DFT results

1. Ta (space group Im-3m), in tension along [221], other stresses relaxed: r²SCAN (remark: past the first instability in r2SCAN) lowest phonon frequency (over a small supercell's wavevectors without the translations, negative if imaginary, at 22.5% tensile strain) -0.55 THz, lowest phonon frequency (over a small supercell's wavevectors without the translations, negative if imaginary, at 25% tensile strain) -1.03 THz, lowest phonon frequency (over a small supercell's wavevectors without the translations, negative if imaginary, at 27.5% tensile strain) -1.30 THz
2. Al (space group Fm-3m), under a constant hydrostatic pressure of 4 GPa, in tension along [100], other stresses relaxed, stress and strain counted from the hydrostatic state: r²SCAN (remark: past the first instability in r2SCAN) lowest phonon frequency (over a small supercell's wavevectors without the translations, negative if imaginary, at 20% tensile strain) -1.74 THz, lowest phonon frequency (over a small supercell's wavevectors without the translations, negative if imaginary, at 22.5% tensile strain) -2.35 THz, lowest phonon frequency (over a small supercell's wavevectors without the translations, negative if imaginary, at 25% tensile strain) -2.75 THz, lowest phonon frequency (over a small supercell's wavevectors without the translations, negative if imaginary, at 27.5% tensile strain) -3.11 THz
3. Ge (space group Fd-3m), under a constant hydrostatic pressure of 8 GPa, in shear on (111) along [11-2], other stresses relaxed, stress and strain counted from the hydrostatic state: r²SCAN lowest phonon frequency (over a small supercell's wavevectors without the translations, negative if imaginary, at 21% shear strain) 1.83 THz
4. SiO2 (space group P3121), α-quartz structure, in biaxial tension in (0001), equal strains in the plane, free along its normal: r²SCAN lowest phonon frequency (over a small supercell's wavevectors without the translations, negative if imaginary, at 22% biaxial strain) 3.37 THz, lowest phonon frequency (over a small supercell's wavevectors without the translations, negative if imaginary, at 32% biaxial strain) 3.80 THz
5. TaN (space group P-6m2), WC-type structure, in tension along [10-10], other stresses relaxed: r²SCAN lowest phonon frequency (over a small supercell's wavevectors without the translations, negative if imaginary, at 17.5% tensile strain) 1.64 THz
6. AlN (space group P63mc), wurtzite structure, in uniaxial strain normal to (11-20), lateral lattice held: r²SCAN (remark: past the first instability in r2SCAN) lowest phonon frequency (over a small supercell's wavevectors without the translations, negative if imaginary, at 24% tensile strain) 3.30 THz
7. TaAl3 (space group I4/mmm), D022 structure, in tension along [001], other stresses relaxed: r²SCAN (remark: past the first instability in r2SCAN) lowest phonon frequency (over a small supercell's wavevectors without the translations, negative if imaginary, at 17.5% tensile strain) -1.37 THz, lowest phonon frequency (over a small supercell's wavevectors without the translations, negative if imaginary, at 20% tensile strain) -2.06 THz
8. Ru (space group P63/mmc), in biaxial tension in (10-10), equal strains in the plane, free along its normal: r²SCAN (remark: past the first instability in r2SCAN) lowest phonon frequency (over a small supercell's wavevectors without the translations, negative if imaginary, at 6% biaxial strain) -1.38 THz, lowest phonon frequency (over a small supercell's wavevectors without the translations, negative if imaginary, at 8% biaxial strain) -3.09 THz, lowest phonon frequency (over a small supercell's wavevectors without the translations, negative if imaginary, at 12% biaxial strain) -4.60 THz
9. Nb (space group Im-3m), in tension along [110], other stresses relaxed: r²SCAN (remark: the structure may change to another form before the highest stress) lowest phonon frequency (over a small supercell's wavevectors without the translations, negative if imaginary, at 7.5% tensile strain) 2.14 THz, lowest phonon frequency (over a small supercell's wavevectors without the translations, negative if imaginary, at 12.5% tensile strain) 2.12 THz
10. WSi2 (space group I4/mmm), C11b structure, in tension along [101], other stresses relaxed: r²SCAN (remark: past the first instability in r2SCAN) lowest phonon frequency (over a small supercell's wavevectors without the translations, negative if imaginary, at 12.5% tensile strain) -1.54 THz
11. W (space group Im-3m), in shear on (112) along [11-1], other stresses relaxed: r²SCAN lowest phonon frequency (over a small supercell's wavevectors without the translations, negative if imaginary, at 21% shear strain) 2.77 THz, lowest phonon frequency (over a small supercell's wavevectors without the translations, negative if imaginary, at 28% shear strain) 1.92 THz
12. Si (space group Fd-3m), under a constant hydrostatic pressure of 8 GPa, in tension along [100], other stresses relaxed, stress and strain counted from the hydrostatic state: r²SCAN (remark: past the first instability in r2SCAN) lowest phonon frequency (over a small supercell's wavevectors without the translations, negative if imaginary, at 22.5% tensile strain) 3.12 THz
13. CoSi2 (space group Fm-3m), fluorite-type structure, in shear on (001) along [110], other stresses relaxed: r²SCAN (remark: the structure may change to another form before the highest stress; past the first instability in r2SCAN) lowest phonon frequency (over a small supercell's wavevectors without the translations, negative if imaginary, at 14.9% shear strain) -1.77 THz, lowest phonon frequency (over a small supercell's wavevectors without the translations, negative if imaginary, at 21% shear strain) -2.67 THz, lowest phonon frequency (over a small supercell's wavevectors without the translations, negative if imaginary, at 35% shear strain) -4.55 THz
14. LiNbO3 (space group R3c), LiNbO3-type structure, in shear on (0001) along [1-100], other stresses relaxed: r²SCAN lowest phonon frequency (over a small supercell's wavevectors without the translations, negative if imaginary, at 14% shear strain) 3.27 THz
15. AuAl2 (space group Fm-3m), fluorite-type structure, in tension along [111], other stresses relaxed: r²SCAN lowest phonon frequency (over a small supercell's wavevectors without the translations, negative if imaginary, at 20% tensile strain) 0.91 THz
16. BN (space group F-43m), in tension along [110], other stresses relaxed: r²SCAN (remark: past the first instability in r2SCAN) lowest phonon frequency (over a small supercell's wavevectors without the translations, negative if imaginary, at 15% tensile strain) 12.16 THz, lowest phonon frequency (over a small supercell's wavevectors without the translations, negative if imaginary, at 17.5% tensile strain) 9.59 THz
17. InP (space group F-43m), under a constant hydrostatic pressure of 8 GPa, in tension along [100], other stresses relaxed, stress and strain counted from the hydrostatic state: r²SCAN (remark: past the first instability in r2SCAN) lowest phonon frequency (over a small supercell's wavevectors without the translations, negative if imaginary, at 20% tensile strain) 1.55 THz, lowest phonon frequency (over a small supercell's wavevectors without the translations, negative if imaginary, at 30% tensile strain) 0.50 THz
18. GaN (space group P63mc), wurtzite structure, in hydrostatic tension: r²SCAN lowest phonon frequency (over a small supercell's wavevectors without the translations, negative if imaginary, at 12% mean linear strain) 2.67 THz
19. TiSi2 (space group Fddd), C54 structure, axes b < a < c, in uniaxial strain normal to (001), lateral lattice held: r²SCAN lowest phonon frequency (over a small supercell's wavevectors without the translations, negative if imaginary, at 6% tensile strain) 3.64 THz, lowest phonon frequency (over a small supercell's wavevectors without the translations, negative if imaginary, at 9% tensile strain) 2.84 THz
20. Ir (space group Fm-3m), in biaxial tension in (111), equal strains in the plane, free along its normal: r²SCAN lowest phonon frequency (over a small supercell's wavevectors without the translations, negative if imaginary, at 4% biaxial strain) 2.31 THz, lowest phonon frequency (over a small supercell's wavevectors without the translations, negative if imaginary, at 6% biaxial strain) 1.29 THz
21. AlNi (space group Pm-3m), in tension along [211], other stresses relaxed: r²SCAN lowest phonon frequency (over a small supercell's wavevectors without the translations, negative if imaginary, at 17.5% tensile strain) 2.03 THz
22. CeO2 (space group Fm-3m), fluorite-type structure, in shear on (001) along [110], other stresses relaxed: r²SCAN lowest phonon frequency (over a small supercell's wavevectors without the translations, negative if imaginary, at 17.5% shear strain) 1.65 THz, lowest phonon frequency (over a small supercell's wavevectors without the translations, negative if imaginary, at 21% shear strain) -0.59 THz
23. AlRu (space group Pm-3m), in shear on (110) along [001], other stresses relaxed: r²SCAN (remark: run without spin, though a magnetic state lies lower at the highest stress) lowest phonon frequency (over a small supercell's wavevectors without the translations, negative if imaginary, at 14% shear strain) 2.05 THz, lowest phonon frequency (over a small supercell's wavevectors without the translations, negative if imaginary, at 17.5% shear strain) 1.06 THz
24. Si3N4 (space group P63/m), β-Si3N4-type structure, in shear on (10-10) along [-12-10], other stresses relaxed: r²SCAN lowest phonon frequency (over a small supercell's wavevectors without the translations, negative if imaginary, at 26.2% shear strain) 4.09 THz